titanium disilicide [Cmcm, orthorhombic], titanium monovacancy (V_Ti)
functional: r2SCAN
remark: not checked against measurements; a lower path may exist
migration volume (along a): 6.5 Å³
Vineyard attempt frequency (along a): 970 THz
magnitude of the saddle's imaginary frequency (along a): 2.2 THz

scandium trialuminide [Pm-3m, cubic], Al–Sc vacancy pair
functional: r2SCAN
remark: not checked against measurements; a lower path may exist
migration volume: 4.4 Å³
Vineyard attempt frequency: 30 THz
magnitude of the saddle's imaginary frequency: 3.4 THz

Cu2Al3 [P-3m1, trigonal], substitutional Cu on the Al sublattice paired with a single Al vacancy
functional: r2SCAN
remark: not checked against measurements; its lowest form is Cu vacancy plus 2 × Cu on Al's site; a lower path may exist
migration volume (along c): 7.9 Å³
Vineyard attempt frequency (along c): 0.76 THz
magnitude of the saddle's imaginary frequency (along c): 2.6 THz

hafnium monosilicide [Pnma, orthorhombic], substitutional Si on the Hf sublattice paired with a single Hf vacancy
functional: r2SCAN
remark: not checked against measurements; a lower path may exist
migration volume (along a): 6.6 Å³
Vineyard attempt frequency (along a): 26 THz
magnitude of the saddle's imaginary frequency (along a): 2.2 THz

yttrium monosilicide [Cmcm, orthorhombic], substitutional Si on the Y sublattice paired with a single Y vacancy
functional: r2SCAN
remark: not checked against measurements; a lower path may exist
migration volume (along a): 5.0 Å³
Vineyard attempt frequency (along a): 15 THz
magnitude of the saddle's imaginary frequency (along a): 1.5 THz

Al2La [Fd-3m, cubic], interstitial aluminum (Al_i)
functional: r2SCAN
remark: not checked against measurements
migration volume: 1.2 Å³
Vineyard attempt frequency: 1.6 THz
magnitude of the saddle's imaginary frequency: 1.9 THz

vanadium trialuminide [I4/mmm, tetragonal], V–vacancy pair on the Al sublattice, D0₂₂ phase
functional: r2SCAN
remark: not checked against measurements; uses lower magnetic states in which it wasn't relaxed
migration volume (along c): 3.6 Å³
Vineyard attempt frequency (along c): 8.1 THz
magnitude of the saddle's imaginary frequency (along c): 4.8 THz

ruthenium monosilicide [Pm-3m, cubic], silicon monovacancy (V_Si)
functional: r2SCAN
remark: not checked against measurements
migration volume: 6.7 Å³
Vineyard attempt frequency: 0.98 THz
magnitude of the saddle's imaginary frequency: 5.4 THz

Ni5Al3 [Cmmm], Al on Ni's site paired with one Ni vacancy, with the a axis shorter than b
functional: r2SCAN
remark: not checked against measurements
migration volume (along c): 4.3 Å³
Vineyard attempt frequency (along c): 12 THz
magnitude of the saddle's imaginary frequency (along c): 4.3 THz

Al3Y [P63/mmc], interstitial Al
functional: r2SCAN
remark: not checked against measurements
migration volume (in the basal plane): -5.0 Å³
Vineyard attempt frequency (in the basal plane): 7.9 THz
magnitude of the saddle's imaginary frequency (in the basal plane): 1.7 THz

Al3Nb [I4/mmm], Al-Nb divacancy, D022 structure
functional: r2SCAN
remark: not checked against measurements; a lower path may exist; uses lower magnetic states in which it wasn't relaxed
migration volume (in the basal plane): 2.2 Å³
Vineyard attempt frequency (in the basal plane): 79 THz
magnitude of the saddle's imaginary frequency (in the basal plane): 2.9 THz

hafnium disilicide [Cmcm, orthorhombic], silicon monovacancy (V_Si)
functional: r2SCAN
remark: not checked against measurements
migration volume (along b): 4.3 Å³
Vineyard attempt frequency (along b): 10 THz
magnitude of the saddle's imaginary frequency (along b): 4.7 THz

Re2Al [I4/mmm, tetragonal], interstitial rhenium (Re_i)
functional: r2SCAN
remark: not checked against measurements; a lower path may exist
migration volume (in the basal plane): -0.6 Å³
Vineyard attempt frequency (in the basal plane): 35 THz
magnitude of the saddle's imaginary frequency (in the basal plane): 1.7 THz

Ru2Si [Pnma, orthorhombic], substitutional Ru on the Si sublattice paired with a single Si vacancy
functional: r2SCAN
remark: not checked against measurements; its lowest form is Ru vacancy plus 2 × Ru on Si's site; a lower path may exist
migration volume (along a): 6.9 Å³
Vineyard attempt frequency (along a): 150 THz
magnitude of the saddle's imaginary frequency (along a): 5.4 THz

trinickel silicide [Pm-3m, cubic], Ni–Si vacancy pair
functional: r2SCAN
remark: not checked against measurements; uses lower magnetic states in which it wasn't relaxed
migration volume: 2.3 Å³
Vineyard attempt frequency: 1.2 THz
magnitude of the saddle's imaginary frequency: 4.3 THz

nickel monosilicide [Pnma, orthorhombic], substitutional Ni on the Si sublattice paired with a single Si vacancy
functional: r2SCAN
remark: not checked against measurements; its lowest form is Ni vacancy plus 2 × Ni on Si's site; uses lower magnetic states in which it wasn't relaxed
migration volume (along b): 5.8 Å³
Vineyard attempt frequency (along b): 0.15 THz
magnitude of the saddle's imaginary frequency (along b): 1.8 THz

Zr3Al [Pm-3m, cubic], interstitial zirconium (Zr_i)
functional: r2SCAN
remark: not checked against measurements; its lowest form is Zr on Al's site plus Al interstitial
migration volume: -3.7 Å³
Vineyard attempt frequency: 1.3 THz
magnitude of the saddle's imaginary frequency: 1.4 THz

rhodium silicide [P213, cubic], substitutional Si on the Rh sublattice paired with a single Rh vacancy
functional: r2SCAN
remark: not checked against measurements; a lower path may exist
migration volume: 6.0 Å³
Vineyard attempt frequency: 20 THz
magnitude of the saddle's imaginary frequency: 1.4 THz

Zr4Al3 [P6/mmm, hexagonal], Zr–Al vacancy pair
functional: r2SCAN
remark: not checked against measurements; uses lower magnetic states in which it wasn't relaxed
migration volume (in the basal plane): -0.5 Å³
Vineyard attempt frequency (in the basal plane): 30 THz
magnitude of the saddle's imaginary frequency (in the basal plane): 2.6 THz

Ru2Al3 [I4/mmm, tetragonal], ruthenium monovacancy (V_Ru)
functional: r2SCAN
remark: not checked against measurements; a lower path may exist; uses lower magnetic states in which it wasn't relaxed
migration volume (along c): 18.5 Å³
Vineyard attempt frequency (along c): 0.91 THz
magnitude of the saddle's imaginary frequency (along c): 3.6 THz

VSi2 [P6222], Si vacancy
functional: r2SCAN
remark: not checked against measurements
migration volume (along c): 1.6 Å³
Vineyard attempt frequency (along c): 7.2 THz
magnitude of the saddle's imaginary frequency (along c): 4.7 THz

Pd2Si [P-62m], interstitial Pd
functional: r2SCAN
remark: not checked against measurements; the crystal distorts easily, so it may depend on the cell
migration volume (along c): 9.4 Å³
magnitude of the saddle's imaginary frequency (along c): 2.0 THz

scandium monosilicide [Cmcm, orthorhombic], scandium monovacancy (V_Sc)
functional: r2SCAN
remark: not checked against measurements
migration volume (along c): 5.8 Å³
Vineyard attempt frequency (along c): 16 THz
magnitude of the saddle's imaginary frequency (along c): 3.9 THz

palladium monosilicide [Pnma, orthorhombic], interstitial palladium (Pd_i)
functional: r2SCAN
remark: not checked against measurements
migration volume (along c): -0.6 Å³
Vineyard attempt frequency (along c): 34 THz
magnitude of the saddle's imaginary frequency (along c): 1.9 THz

lutetium monosilicide [Cmcm, orthorhombic], substitutional Si on the Lu sublattice paired with a single Lu vacancy
functional: r2SCAN
remark: not checked against measurements; its lowest form is 2 × Lu vacancy plus Si interstitial; a lower path may exist
migration volume (along c): 4.0 Å³
Vineyard attempt frequency (along c): 28 THz
magnitude of the saddle's imaginary frequency (along c): 1.5 THz

iridium monosilicide [Pnma, orthorhombic], iridium monovacancy (V_Ir)
functional: r2SCAN
remark: not checked against measurements; the perfect crystal would probably distort at 0 K; a lower path may exist; the crystal distorts easily, so it may depend on the cell
migration volume (along b): 7.5 Å³
magnitude of the saddle's imaginary frequency (along b): 1.2 THz

CoSi [P213], Co-Si divacancy
functional: r2SCAN
remark: not checked against measurements; a lower path may exist; uses lower magnetic states in which it wasn't relaxed
migration volume: 0.6 Å³
Vineyard attempt frequency: 4.2 THz
magnitude of the saddle's imaginary frequency: 3.3 THz

Hf2Si [I4/mcm], Hf vacancy
functional: r2SCAN
remark: not checked against measurements
migration volume (in the basal plane): 2.3 Å³
Vineyard attempt frequency (in the basal plane): 7.8 THz
magnitude of the saddle's imaginary frequency (in the basal plane): 2.5 THz

OsSi [Pm-3m], Os-Si divacancy
functional: r2SCAN
remark: not checked against measurements; a lower path may exist; uses lower magnetic states in which it wasn't relaxed
migration volume: 1.1 Å³
Vineyard attempt frequency: 2.6 THz
magnitude of the saddle's imaginary frequency: 3.4 THz